Calculated properties

| Formula | Space group | System | Theory | Remark | Energy of formation [eV] |
|---|---|---|---|---|---|
| triclinic Y8GaAl2 | P-1 | Y(i)⁰, 33-atom cell, from the pure elements | mBEEF | doubtful: it includes the strain energy of another functional's geometry | 1.7 |
| orthorhombic IrCo2Ni3Si6 | Pmm2 | V(Ni)⁰ (site 1 of 3), 48-atom cell, from the pure elements | DFT-r2SCAN | - | 1.4 |
| cubic Rb2NaRuF6 | Fm-3m | V(F)⁰, 30-atom cell, from the pure elements | DFT (LDA) | doubtful: it includes the strain energy of another functional's geometry | 5.6 |
| tetragonal GeSi2 | I4_1/amd | H(i)⁰, 30-atom cell, Ge-rich | DFT-PBEsol | - | 1.4 |
| trigonal Sc6O | P-31m | V(Sc)⁰, 28-atom cell, Sc-rich | DFT-HSE06 | doubtful: it includes the strain energy of another functional's geometry | 2.1 |
| hexagonal PdAg3 | P6_3/mmc | Ag(Pd)⁰, 24-atom cell, Pd-rich | DFT-PBEsol | - | 0.2 |
| Ni6ZnAl8 | R-3 | neutral Ni-on-Al antisite (6-fold site), 60-atom cell, from the pure elements | SOGGA | doubtful: it includes the strain energy of another functional's geometry | 1.7 |
| monoclinic Sr2CaPt7Si2 | C2/m | V(Pt)⁰ (site 2 of 3), 36-atom cell, from the pure elements | DFT-r2SCAN | - | 2.2 |
| trigonal Ti2W4CN5 | P3m1 | V(N)⁰ (site 1 of 5), 48-atom cell, from the pure elements | PET-OMAD-S (machine-learned potential) | - | 0.8 |
| La2SnGe2 | P4/mbm | neutral La-on-Sn antisite, 30-atom cell, from the pure elements | PET-MAD-S 1.6 (machine-learned potential) | - | 0.1 |
| trigonal Sc9Al3N2 | P-3m1 | V(Sc)⁰ (13-fold site), 28-atom cell, from the pure elements | PET-OMat-S (machine-learned potential) | - | 2.2 |
| monoclinic Cd2Hg3Te5 | Cm | Cd(Hg)⁰ (site 2 of 2), 30-atom cell, from the pure elements | PET-MAD-S 1.6 (machine-learned potential) | - | -0.7 |
| tetragonal WMnPd14 | P4/mmm | W(Pd)⁰ (site 3 of 5), 32-atom cell, from the pure elements | DFT-HSE06 | doubtful: it includes the strain energy of another functional's geometry | -0.2 |
| cubic MoPtNi4 | F-43m | V(Ni)⁰, 24-atom cell, from the pure elements | MACE-MPA-0 (machine-learned potential) | - | 0.8 |
| Y4C2Te | P21/m | neutral Te vacancy, 28-atom cell, from the pure elements | vdW-DF2 | doubtful: it includes the strain energy of another functional's geometry | 3.1 |
| orthorhombic SnSi13 | Imm2 | V(Si)⁰ (site 4 of 7), 28-atom cell, Si-rich | DFT (LDA) | doubtful: it includes the strain energy of another functional's geometry | 2.4 |
| tetragonal Ti2RhPtCu2Al2 | P-4m2 | Rh(Al)⁰, 32-atom cell, from the pure elements | DFT-HSE06 | doubtful: it includes the strain energy of another functional's geometry | 1.4 |
| MgZn7O8 | C2 | neutral Zn vacancy (site 4 of 4), 32-atom cell, from the pure elements | DFT (LDA) | doubtful: it includes the strain energy of another functional's geometry | 6.0 |
| CaMg2AsSb | P3m1 | neutral Mg interstitial, 45-atom cell, from the pure elements | LAK | doubtful: it includes the strain energy of another functional's geometry | 2.4 |
| triclinic Ca3Pd2Sn3 | P-1 | V(Sn)⁰ (3-fold site), 32-atom cell, from the pure elements | SevenNet-0 (machine-learned potential) | - | 1.8 |
| monoclinic Sc4In3AlN8 | Pm | Al(In)⁰ (site 2 of 3), 32-atom cell, from the pure elements | r²SCAN+rVV10 | - | -2.1 |
| monoclinic In4Ga3AlAs8 | Pm | In(Ga)⁰ (site 1 of 3), 32-atom cell, from the pure elements | DFT-r2SCAN | - | 0.2 |
| hexagonal In3AlO6 | P-6m2 | Al(In)⁰ (5-fold site), 30-atom cell, from the pure elements | DFT-r2SCAN | doubtful | -4.6 |
| Mg2Zn4S3Se3 | Cm | neutral Se vacancy (next to 1 Mg and 3 Zn), 48-atom cell, from the pure elements | vdW-DF3-opt2 | doubtful: it includes the strain energy of another functional's geometry | 3.4 |
| tetragonal Ti3VMn4 | P4/mmm | Mn(V)⁰, 32-atom cell, from the pure elements | optB86b-vdW | doubtful: it includes the strain energy of another functional's geometry | 0.6 |
| trigonal SnSi15 | P3m1 | V(Si)⁰ (site 9 of 15), 64-atom cell, Si-rich | MACE-MPA-0 (machine-learned potential) | doubtful: the cells may differ in a second way, such as a distortion that only some of them made, so their differences needn't come from the stated change | 2.8 |
| hexagonal Ba2Ag2AsSb | P-6m2 | V(Ba)⁰, 24-atom cell, from the pure elements | r²SCAN+D4 | doubtful | 4.3 |
| orthorhombic ZrNbMo | Imma | Nb(Zr)⁰, 36-atom cell, from the pure elements | DFT-r2SCAN | - | 0.3 |
| monoclinic Zn2SSe | Cm | V(Se)⁰ (site 2 of 4), 32-atom cell, from the pure elements | MS-PBEl | doubtful: it includes the strain energy of another functional's geometry | 3.3 |
| monoclinic FeCoP4 | P2/m | V(Fe)⁰, 24-atom cell, from the pure elements | MACE-MPA-0 (machine-learned potential) | - | 3.3 |
| rhombohedral strontium disilicide | R-3m | V(Si)⁰ (site 1 of 2), 24-atom cell, Si-rich | rev-vdW-DF2 | doubtful: it includes the strain energy of another functional's geometry | 2.3 |
| LaAg4Zn8 | C2/m | neutral Zn vacancy (site 4 of 4), 26-atom cell, from the pure elements | DFT-r2SCAN | - | 0.5 |